Computed values

wurtzite GaN, O$_{\mathrm{N}}$-Fe$_{\mathrm{Ga}}$ associate, charge +1, spin 5/2, about Cs symmetry, nucleus: N with 1 Fe at 1.94 Å and 3 Ga at 1.95 to 1.96 Å, 1.94 Å from the atom with the most spin, mean of 2 alike by PBEsol on HSE06 geometries → a$_{iso}$(¹⁴N) 3.86 MHz, nitrogen-14 anisotropic hyperfine parameter (A∥ − a)/2 0.98 MHz, e²Qq/h (¹⁴N) -0.67 MHz, spin-up minus spin-down electron count in the atom's Voronoi cell 0.224 electrons
amorphous In-Ga-Zn oxide (In:Ga:Zn = 1:4:1), Ga atom (bonded to 4 O; 2.90 Å from the defect) at an O vacancy holding one H (charge -1; as H on metal; the missing O was bonded to 1 In, 1 Ga and 1 Zn; nearest metals Ga at 1.7 Å, In at 2.0 Å, Zn at 2.2 Å, Ga at 3.2 Å and Ga at 3.7 Å) by r²SCAN (remark: not checked against measurements; a learned potential made the glass; metals trap two of the electrons, and in HSE06 such forms are almost never as stable as charge +1; without the cell's charged background, about 0.2 eV higher per unit of positive charge; with the core hole its sign may differ) → initial-state Ga 1s core-level binding energy shift relative to the Ga average in the defect-free film -0.01 eV, initial-state Ga 1s core-level shift (CLS) from the same atom's binding energy in the pristine structure 0.25 eV
adsorbed W monomer on N-modified Cu(111) (¼ ML N) by GGA-PBEsol (remark: the same calculation in r2SCAN+rVV10 missed its lab check on metal adatoms; the adatom is metastable, as it's lower once it enters or rearranges the surface; the added element's arrangement is assumed) → atomic adsorption energy with respect to the isolated atom (negative means binding) -10.85 eV
wet-etch step in which aqueous OH⁻ breaks the Ge-O bond of the SiGe oxide model Ge(OH)$_{3}$-OSiH$_{3}$, 4 further explicit waters, etchant at 1 mol/L, associative path by ωB97M-V/SMD//B3LYP-D4 (remark: this method missed its lab check) → electronic energy of the reactant complex relative to the isolated reactants -91.3 kJ/mol, electronic energy of the first transition state (Ge-O bond formation) relative to the separated reactants -60.4 kJ/mol, electronic energy of intermediate 1 (adduct) referenced to the infinitely separated reactants -63.1 kJ/mol, electronic energy of the second transition state (hydrogen transfer) with respect to the isolated reactants -64.0 kJ/mol, relative electronic energy of the second intermediate (adduct, separated reactants set to zero) -114.8 kJ/mol, third-step (Ge–O bond scission) transition-state electronic energy relative to the reactants at infinite separation -79.5 kJ/mol